Simulation summary

monoclinic Ca2TaMoO6 in P21/m, no. 11 was studied in r2SCAN+U, where its largest atomic moment equals 1.61 μB, its magnetisation equals 0.00 T and its lead of parallel spins over the best other order equals -53 meV per magnetic atom.